First-principles data

Calculations on V2W2CN3 (Pmm2) with PBEsol yield a bulk modulus of 368 GPa.